Computed values

* ordered In₀.₂₅Ga₀.₅Al₀.₂₅Te (space group P3m1): PET-OMat-S+D3(BJ) (machine-learned potential) lowest ω_opt(Γ) (< 0 if imaginary) 11.48 cm⁻¹
* CdHgZnS₃ (space group P3m1), -1% biaxial strain in the (0001) plane: Stillinger-Weber (force field) lowest ω_opt(Γ) (< 0 if imaginary) 55.44 cm⁻¹
* B₃InN₂As₂ (space group P3m1): GFN1-xTB (tight binding) lowest ω_opt(Γ) (< 0 if imaginary) -85.63 cm⁻¹
* ScNiAs (space group F-43m): DFT (LDA) lowest ω_opt(Γ) (< 0 if imaginary) 224.4 cm⁻¹
* CaAg₂O₂ (space group I4₁/amd): MACE-MPA-0 (machine-learned potential) lowest ω_opt(Γ) (< 0 if imaginary) -122.7 cm⁻¹
* AlN, ultrathin sheet: DFT-PBE lowest ω_opt(Γ) (< 0 if imaginary) 417.2 cm⁻¹
* MgGeN2 (space group R3m), +0.75% biaxial strain in the (0001) plane: MACE-MPA-0 (machine-learned potential) lowest ω_opt(Γ) (< 0 if imaginary) 150.1 cm⁻¹
* WCo₂Al (space group P4/mmm): MACE-MPA-0 (machine-learned potential) lowest ω_opt(Γ) (< 0 if imaginary) 126.7 cm⁻¹
* TiW₆ (space group Fmmm): EAM (force field) lowest ω_opt(Γ) (< 0 if imaginary) 44.39 cm⁻¹
* B₂NP (space group P3m1): DFT (LDA) lowest ω_opt(Γ) (< 0 if imaginary) 278.3 cm⁻¹
* ZrCuSi₂ (space group P4/nmm), -1% biaxial strain in the (001) plane: DFT-PBE lowest ω_opt(Γ) (< 0 if imaginary) 139.2 cm⁻¹
* ordered W₀.₅Mo₀.₅Se₂, ultrathin sheet, +0.75% uniaxial strain in its plane, at right angles to a shortest lattice vector: Stillinger-Weber (force field) (remark: doubtful: the cell may not be fully relaxed) lowest ω_opt(Γ) (< 0 if imaginary) 121.2 cm⁻¹
* CuGaI₄ (space group P2/m): PET-OMAD-S+D3(BJ) (machine-learned potential) lowest ω_opt(Γ) (< 0 if imaginary) 40.48 cm⁻¹
* CaZn3O4 (space group Amm2): DFT-PBE lowest ω_opt(Γ) (< 0 if imaginary) 54.38 cm⁻¹
* cubic double perovskite Ba₂YNbO₆: DFT-PBE lowest ω_opt(Γ) (< 0 if imaginary) -89.52 cm⁻¹
* Zn4SSeTe2 (space group P-42m): Stillinger-Weber (force field) lowest ω_opt(Γ) (< 0 if imaginary) 93.27 cm⁻¹
* MgLiP (space group P6̄2m): DFT-PBE lowest ω_opt(Γ) (< 0 if imaginary) 87.22 cm⁻¹
* CaCdCl₄, ultrathin sheet, -1.5% uniaxial strain in its plane, at right angles to a shortest lattice vector: DFT-PBE lowest ω_opt(Γ) (< 0 if imaginary) 53.30 cm⁻¹
* cubic perovskite PbZrO₃, on the lattice of BaZrO3: DFT-PBE lowest ω_opt(Γ) (< 0 if imaginary) -123.0 cm⁻¹, average high-frequency dielectric constant 6.829, isotropically averaged refractive index n(λ → ∞) 2.613, optical anisotropy Δn (ne − no) 0.000 [experimental value: unstrained PbZrO3 (Pbam): electronic permittivity = 4.8, refractive index = 2.2 (at 589 nm, greatest principal value)]
* chalcopyrite LiAlTe₂, on the lattice of LiGaTe2: PET-OMat-S+D3(BJ) (machine-learned potential) lowest ω_opt(Γ) (< 0 if imaginary) 48.39 cm⁻¹
* ordered TlCl₀.₅I₀.₅ (space group Amm2), -4.5% uniaxial strain along [100], other dimensions held: MACE-MPA-0 (machine-learned potential) lowest ω_opt(Γ) (< 0 if imaginary) -25.43 cm⁻¹
* ordered Ga₀.₅Al₀.₅Sb (space group Pmc2₁): PET-OMAD-S (machine-learned potential) lowest ω_opt(Γ) (< 0 if imaginary) 39.08 cm⁻¹
* FePtNi₆ (space group P4/mmm): EAM (force field) lowest ω_opt(Γ) (< 0 if imaginary) 117.2 cm⁻¹
* In2AsP (space group P-4m2), -2% uniaxial strain along [001]: GFN1-xTB (tight binding) lowest ω_opt(Γ) (< 0 if imaginary) 31.33 cm⁻¹